First-principles data

Compound & Symmetry & Method & Theoretical band gap [eV] \\
\hline
C₆H₆F₈O₆ & C2/c, #15 & mTASK & 6.24 \\
Ta₃NbW₂Pt₂ & Pmm2, #25 & HSE06 & 0.00 \\